[harmonic transition-state theory on r2SCAN+rVV10//rev-vdW-DF2] reaction Ru(PhEt)(chd)* → Ru(chd)* + PhEt* on Ru(0001) precovered with 5.0 O per nm², 1.59 nm² cell, PhEt: ethylbenzene, chd: 1,3-cyclohexadiene (remark: the same calculation in rev-vdW-DF2 missed its lab check on clean surfaces' barriers; any barrier to entering the layer is left out; DFT didn't follow the whole path; the saddle is mainly another motion than the bond's breaking; may be too fast, as any rise to the separated fragments isn't counted): base-10 logarithm of the reaction probability per incident gas molecule at 300 °C, if not blocked by the layer = 0.0
[harmonic transition-state theory on RPBE//rev-vdW-DF2] reaction Mo(CH2CHCH2)Cp(CO)2* → Mo(cyclo[CCHCHCHCH])(CH2CHCH2)(CO)2* + H* on Mo(110) precovered with 1.1 (Cp) per nm², 1.75 nm² of surface per periodic cell (remark: may be too fast, as any rise to the separated fragments isn't counted): base-10 logarithm of the reaction probability per incident gas molecule at 300 °C, if not blocked by the layer = 0.0
[harmonic transition-state theory on RPBE//rev-vdW-DF2] the reaction SiI4* → SiI3* + I* on Si-terminated tetragonal MoSi2(112) precovered with 7.3 Si per nm², 1.24 nm² cell (remark: the search may have missed a lower arrangement of the layer): log10 of the reaction probability per incident gas molecule at 300 °C = -12.8
[harmonic transition-state theory on rev-vdW-DF2] reaction Cu(hfac)(vtms)* → Cu(vtms)* + hfac* on Al-terminated θ-CuAl2(001) precovered with 15.9 Al per nm², 1.83 nm² cell, hfac: hexafluoroacetylacetonate, vtms: vinyltrimethylsilane, SiC5H12 (remark: this method missed its lab check on clean surfaces' barriers; the saddle has no imaginary mode on a rigid slab; the surface itself rearranges; may be too fast, as any rise to the separated fragments isn't counted): log10 of the reaction probability per incident gas molecule at 300 °C = 0.0
[harmonic transition-state theory on RPBE//rev-vdW-DF2] reaction Rh(acac)(cod)* → Rh(CH3C(O)CHC(CH2)O)(cod)* + H* on Rh(111) precovered with 3.8 NH per nm², 1.57 nm² cell, acac: acetylacetonate, cod: 1,5-cyclooctadiene (remark: the barrier may be too high, as the path starts above the reactants' lowest state; any barrier to entering the layer is left out; may be too fast, as any rise to the separated fragments isn't counted): base-10 logarithm of the reaction probability per incident gas molecule at 300 °C, if not blocked by the layer = -26.1
[harmonic transition-state theory on rev-vdW-DF2] decomposition of surface-bound CH3OH to surface-bound CH2OH and H on Ir(111) with 13.6 coadsorbed F atoms per nm², 1.03 nm² of surface per periodic cell (remark: this method missed its lab check on clean surfaces' barriers; any barrier to entering the layer is left out): base-10 logarithm of the reaction probability per incident gas molecule at 300 °C, if not blocked by the layer = 0.0